{"compound": "ordered Sn0.375Si0.625", "space_group": "P-43m, cubic", "method": "HSE06", "theoretical VBM–CBM gap [eV]": 1.0}
{"compound": "As4BeSiSnZn", "space_group": "I-4, tetragonal", "method": "r²SCAN", "hole conductivity effective mass (directional harmonic mean) [m0]": 0.172}
{"compound": "L21 AlCo2Mn", "method": "r²SCAN-L", "DOS near E_F (about ±0.2 eV) [states/eV per atom]": 0.527, "⟨v_F⟩ [10⁵ m/s]": 1.765, "spin polarization near E_F [%]": 70.57, "largest atomic spin magnetic moment [Bohr magnetons]": 2.741}
{"compound": "Cd2Pd", "space_group": "P-3m1, trigonal", "method": "SevenNet-0 (machine-learned potential)", "lowest optical phonon frequency at Γ (imaginary shown as negative) [cm-1]": 61.60}